r2SCAN run on Na2InGa in F-43m finished: volumetric mass density = 4.32 g/cc, crystal binding energy relative to isolated atoms = 2.02 eV per atom, DOS(E_F) = 0.13 per eV per atom
r2SCAN run on Sm2Ir2Cd in P4/mbm (remark: 4f moments left out) finished: magnetic moment per atom = 0.0 μB per atom